Computed values

| Compound | Symmetry | System | Theory | Remark | Result |
|---|---|---|---|---|---|
| CoSi2 | - | open [11-2] step on the (111) surface, fluorite structure, unreconstructed, full Si-Co-Si trilayer termination, single-layer step on vicinal (132), terrace width 7.5 Å, most stable edge in PBEsol at midpoint chemical potentials, lowest-coordinated edge atom 5-fold Si, 1 excess Si per period relative to bulk and terraces | r²SCAN+rVV10 on rescaled PBEsol geometries | this method missed its lab check | step formation energy per period at chemical potentials midway between the elemental limits 1377 meV; E_step per unit length (μ midway between the pure-element limits) 211.9 meV/Å; step energy per repeat unit under Co-rich conditions (Δμ_Co = 0 relative to elemental Co) 1701 meV; step energy per repeat unit under Si-rich conditions (Δμ_Si = 0 relative to elemental Si) 1053 meV |
| cubic Cu | Fm-3m, no. 225 | B step edge (close-packed, triangular microfacet) on the (111) face, one atomic layer in height, derived from (775) without reconstruction, steps separated by terraces of width 13.8 Å | RPBE on rescaled PBEsol geometries | the same calculation in r2SCAN+rVV10 missed its lab check | step energy per repeat unit along the edge 217 meV; E_step per unit length 83.4 meV/Å |